DFT results

r2SCAN+rVV10 gives C$_{13}$H$_{11}$N$_3$O (space group P-1) a number of electrons in occupied 2p states per N atom of 3.6 and an occupied N 2p band center relative to the valence band maximum of -4.05 eV.
r2SCAN+U+rVV10 gives Tl2CuCl2F2 (space group Cmce) a number of electrons in occupied 3p states per Cl atom of 5.4, an occupied Cl 3p band center relative to the valence band maximum of -2.32 eV, a number of electrons in occupied 2p states per F atom of 5.7 and an occupied F 2p band center relative to the valence band maximum of -3.66 eV.
r2SCAN predicts that Ta$_5$GeB$_2$ (space group I4/mcm) has a number of electrons in occupied 2p states per B atom of 2.6 and a centre of gravity of the occupied B 2p states with respect to the Fermi energy of -3.50 eV.
r2SCAN+U+rVV10 predicts that RbKFeCl4 (space group P21) has a number of electrons in occupied 4p states per Rb atom of 6.0, an occupied Rb 4p band center relative to the valence band maximum of -9.88 eV, a number of electrons in occupied 3p states per K atom of 6.0, an occupied K 3p band center relative to the valence band maximum of -12.58 eV, a number of electrons in occupied 3d states per Fe atom of 6.2 and an occupied Fe 3d band center relative to the valence band maximum of -3.65 eV.
r2SCAN predicts that Heusler Pd$_2$TiSn has a number of electrons in occupied 4d states per Pd atom of 9.3, a centre of gravity of the occupied Pd 4d states with respect to the Fermi energy of -3.71 eV, a number of electrons in occupied 3d states per Ti atom of 2.8, a centre of gravity of the occupied Ti 3d states with respect to the Fermi energy of -2.15 eV, a number of electrons in occupied 5s states per Sn atom of 1.3 and a centre of gravity of the occupied Sn 5s states with respect to the Fermi energy of -8.54 eV.
r2SCAN predicts that Ti$_4$C$_2$BiSb (space group P-6m2) has a number of electrons in occupied 6p states per Bi atom of 3.5, a centre of gravity of the occupied Bi 6p states with respect to the Fermi energy of -3.91 eV, a number of electrons in occupied 5s states per Sb atom of 1.6, a centre of gravity of the occupied Sb 5s states with respect to the Fermi energy of -10.02 eV, a number of electrons in occupied 5p states per Sb atom of 3.6 and a centre of gravity of the occupied Sb 5p states with respect to the Fermi energy of -3.79 eV.
r2SCAN gives Na$_2$YOsO$_6$ (space group P2$_1$/c) a number of electrons in occupied 4d states per Y atom of 1.3, a centre of gravity of the occupied Y 4d states with respect to the Fermi energy of -4.01 eV, a number of electrons in occupied 5d states per Os atom of 4.8, a centre of gravity of the occupied Os 5d states with respect to the Fermi energy of -6.46 eV, a number of electrons in occupied 2p states per O atom of 4.9 and a centre of gravity of the occupied O 2p states with respect to the Fermi energy of -3.60 eV.
r2SCAN+U predicts that MnCr$_2$TiO$_6$ (space group R3) has a number of electrons in occupied 3d states per Mn atom of 5.2, an occupied Mn 3d band center relative to the valence band maximum of -2.34 eV, a number of electrons in occupied 3d states per Cr atom of 4.1, an occupied Cr 3d band center relative to the valence band maximum of -2.74 eV, a number of electrons in occupied 3d states per Ti atom of 1.9 and an occupied Ti 3d band center relative to the valence band maximum of -4.47 eV.
r2SCAN gives niobium diarsenide (space group C2/m) a number of electrons in occupied 4d states per Nb atom of 4.3, a centre of gravity of the occupied Nb 4d states with respect to the Fermi energy of -2.62 eV, a number of electrons in occupied 4s states per As atom of 1.6, a centre of gravity of the occupied As 4s states with respect to the Fermi energy of -11.00 eV, a number of electrons in occupied 4p states per As atom of 3.4 and a centre of gravity of the occupied As 4p states with respect to the Fermi energy of -3.26 eV.
r2SCAN+rVV10 predicts that Na$_2$TlGa$_3$I$_6$ (space group C2/m) has a number of electrons in occupied 5p states per I atom of 5.3 and an occupied I 5p band center relative to the valence band maximum of -2.31 eV.
r2SCAN+rVV10 predicts that Cs8Au4Br3Cl (space group R-3m) has a number of electrons in occupied 5p states per Cs atom of 6.0, an occupied Cs 5p band center relative to the valence band maximum of -7.37 eV, a number of electrons in occupied 5d states per Au atom of 10, an occupied Au 5d band center relative to the valence band maximum of -1.12 eV, a number of electrons in occupied 4p states per Br atom of 5.8 and an occupied Br 4p band center relative to the valence band maximum of -1.46 eV.
r2SCAN+U predicts that PuTiO$_5$ (space group C2/m) has a number of electrons in occupied 6d states per Pu atom of 1.5, an occupied Pu 6d band center relative to the valence band maximum of -3.70 eV, a number of electrons in occupied 5f states per Pu atom of 4.7, an occupied Pu 5f band center relative to the valence band maximum of -2.05 eV, a number of electrons in occupied 3d states per Ti atom of 1.9 and an occupied Ti 3d band center relative to the valence band maximum of -3.05 eV.
r2SCAN gives Na$_4$Y$_3$BiO$_8$ (space group R-3m) a number of electrons in occupied 4d states per Y atom of 1.3, an occupied Y 4d band center relative to the valence band maximum of -3.02 eV, a number of electrons in occupied 6s states per Bi atom of 1.7, an occupied Bi 6s band center relative to the valence band maximum of -8.22 eV, a number of electrons in occupied 6p states per Bi atom of 1.4 and an occupied Bi 6p band center relative to the valence band maximum of -4.06 eV.
r2SCAN gives SmGd$_3$Al$_4$O$_{12}$ (space group Pm) a number of electrons in occupied 5d states per Sm atom of 1.2, an occupied Sm 5d band center relative to the valence band maximum of -2.58 eV, a number of electrons in occupied 5d states per Gd atom of 1.2, an occupied Gd 5d band center relative to the valence band maximum of -2.58 eV, a number of electrons in occupied 4f states per Gd atom of 7.1 and an occupied Gd 4f band center relative to the valence band maximum of -2.29 eV.
r2SCAN+U predicts that Mg$_2$Mo$_3$O$_8$ (space group P6$_3$mc) has a number of electrons in occupied 4d states per Mo atom of 3.9, an occupied Mo 4d band center relative to the valence band maximum of -3.33 eV, a number of electrons in occupied 2p states per O atom of 5.0 and an occupied O 2p band center relative to the valence band maximum of -3.59 eV.
r2SCAN predicts that KGeTaS$_5$ (space group P-1) has a number of electrons in occupied 3p states per K atom of 6.0, an occupied K 3p band center relative to the valence band maximum of -13.00 eV, a number of electrons in occupied 4s states per Ge atom of 1.2, an occupied Ge 4s band center relative to the valence band maximum of -9.61 eV, a number of electrons in occupied 4p states per Ge atom of 2.2 and a number of electrons in occupied 5d states per Ta atom of 3.5.
r2SCAN gives LuNiOsSi$_2$ (space group I-4m2) a number of electrons in occupied 5d states per Os atom of 7.3, a centre of gravity of the occupied Os 5d states with respect to the Fermi energy of -3.26 eV, a number of electrons in occupied 3p states per Si atom of 2.9 and a centre of gravity of the occupied Si 3p states with respect to the Fermi energy of -4.34 eV.
r2SCAN gives potassium indium diphosphate (space group P2$_1$/c) a number of electrons in occupied 3p states per P atom of 1.1, an occupied P 3p band center relative to the valence band maximum of -5.04 eV, a number of electrons in occupied 2p states per O atom of 5.0 and an occupied O 2p band center relative to the valence band maximum of -2.63 eV.
r2SCAN predicts that Gd$_3$Ga$_2$ (space group I4/mcm) has a number of electrons in occupied 4p states per Ga atom of 2.4 and a centre of gravity of the occupied Ga 4p states with respect to the Fermi energy of -1.31 eV.
r2SCAN+rVV10 predicts that La$_2$YSb$_3$ (space group C2/m) has a number of electrons in occupied 5d states per La atom of 2.0, a number of electrons in occupied 4f states per La atom of 0.2, a centre of gravity of the occupied La 4f states with respect to the Fermi energy of -1.26 eV, a number of electrons in occupied 4d states per Y atom of 1.9, a number of electrons in occupied 5s states per Sb atom of 1.5 and a centre of gravity of the occupied Sb 5s states with respect to the Fermi energy of -8.64 eV.
r2SCAN+rVV10 predicts that AgBi$_2$SnSe$_5$ (space group Cmc2$_1$) has a number of electrons in occupied 4d states per Ag atom of 9.8, a centre of gravity of the occupied Ag 4d states with respect to the Fermi energy of -3.77 eV, a number of electrons in occupied 6s states per Bi atom of 1.9, a centre of gravity of the occupied Bi 6s states with respect to the Fermi energy of -10.95 eV, a number of electrons in occupied 6p states per Bi atom of 2.3 and a number of electrons in occupied 5s states per Sn atom of 1.6.
r2SCAN+rVV10 predicts that C$_9$H$_{13}$Cl$_2$CoNS$_2$ (space group P-1) has a number of electrons in occupied 2p states per N atom of 3.6, an occupied N 2p band center relative to the valence band maximum of -5.64 eV, a number of electrons in occupied 1s states per H atom of 0.6, an occupied H 1s band center relative to the valence band maximum of -6.21 eV, a number of electrons in occupied 3d states per Co atom of 7.3 and an occupied Co 3d band center relative to the valence band maximum of -1.99 eV.
r2SCAN gives CaLaIn (space group P3m1) a number of electrons in occupied 5p states per In atom of 2.8 and a centre of gravity of the occupied In 5p states with respect to the Fermi energy of -1.09 eV.
r2SCAN predicts that Na$_3$AlAs$_2$ (space group Ibam) has a number of electrons in occupied 3p states per Al atom of 1.9, a number of electrons in occupied 4s states per As atom of 1.6, an occupied As 4s band center relative to the valence band maximum of -9.73 eV, a number of electrons in occupied 4p states per As atom of 4.4 and an occupied As 4p band center relative to the valence band maximum of -1.56 eV.